Calculated properties

amorphous InGaZnO4 with a low mass density of 5.53 g cm⁻³, Zn atom (bonded to 5 O at 1.96 to 2.50 Å), quenched sample no. 8, free of defects / LAK on r2SCAN geometries (remark: such values missed their lab check; a learned potential made the glass) / C_Q(⁶⁷Zn): -15.1 MHz